Calculated properties

| compound | symmetry | theory | heat of formation [eV per atom] |
|---|---|---|---|
| CdSn2I6 | C2/m | rVV10 | -0.89 |